Computed values

BaHfO$_8$Sb$_2$ [C2/m, #12] | DD-r2SCANH | calculated band gap: 5.94 eV
MoAl4 [I4/m], on the lattice of CoAl4 | DFT-r2SCAN | density of states N(E) averaged over approximately E$_F$ ± 0.2 eV: 0.576 states/eV per atom
Ba2Au2Sn [Immm], -1.5% biaxial strain in the (100) plane | DFT-r2SCAN (remark: without LO-TO splitting) | top zone-centre optical mode: 110 1/cm
Ba2CuAu [R3m], on the lattice of Ba2CuZn | DFT-r2SCAN | electron-phonon resistivity at 300 K: 34.6 micro-ohm cm